{"compound": "the reaction CCH2CHCCCHCHC* + O* → CCHCHCCCHCHC* + OH* on Ir(100)", "method": "harmonic transition-state theory on r2SCAN+rVV10//rev-vdW-DF2", "remark": "the same calculation in rev-vdW-DF2 missed its lab check on barriers; a much lower path may exist", "log10 of the forward rate constant in s⁻¹ at 200 °C, per site at unit coverages": -2.1, "log10 of the forward rate constant in s⁻¹ at 300 °C, per site at unit coverages": 0.7, "log10 of the forward rate constant in s⁻¹ at 400 °C, per site at unit coverages": 2.6, "log10 kb (s⁻¹ per site, unit coverages) at 300 °C": -2.2}
{"compound": "amorphous In-Ga-Zn oxide (In:Ga:Zn = 3:1:1)", "system": "O atom (bonded to 4 In; 3.26 Å from the defect) at an O vacancy holding two H (charge +2; as one H on metal and a hydroxyl; the missing O was bonded to 4 In; nearest metals In at 2.1 Å, In at 2.5 Å, In at 2.6 Å, In at 3.1 Å and In at 3.7 Å)", "method": "LAK on r2SCAN geometries", "remark": "such values missed their lab check; a learned potential made the glass; the sign means little, as η is near 1", "¹⁷O C_Q [MHz]": -1.64}